DFT results

At the SG4 level, ZnSiO3 ilmenite (biaxial ε∥ = +2%, (10-10) plane) shows an electron effective mass m* of 0.34 m0.
According to DFT-PBEsol, LiNb13O33 (C2/m, monoclinic) (+0.75% shear, axes [100] and [010]) (remark: doubtful: the cells may differ in a second way, such as a distortion that only some of them made, so their differences needn't come from the stated change) has an electron effective mass m* of 0.82 m0.